First-principles data

| Crystal | Space group | Functional | Result |
|---|---|---|---|
| Ba3Pd4Zn7 | C2/m | DFT (r2SCAN) | Re εr at 633 nm wavelength -7.7; ε″(633 nm) 13 |
| Sc2HfCo9 | R-3m | DFT (r2SCAN) | Co–Co nearest-neighbor distance 2.39 Å; shortest Hf–Co bond length 2.77 Å; shortest Sc–Co bond length 2.78 Å |